Computed values

We ran PBEsol on HSE06 geometries on an In dopant on a Hf site complexed with a La dopant on a Hf site in monoclinic HfO$_2$ (charge -1, spin 1/2, about C1 symmetry, nucleus: Hf with 7 O at 2.01 to 2.34 Å, 2.17 Å from the atom with the most spin) (remark: this charge is never the stable one; the isotropic part lacks core polarization) and found that its isotropic hyperfine coupling constant of ¹⁷⁷Hf is -17.2 MHz and its ¹⁷⁷Hf dipolar HFC A$_{dip}$ (A∥ = A$_{iso}$ + 2A_dip) is -0.71 MHz.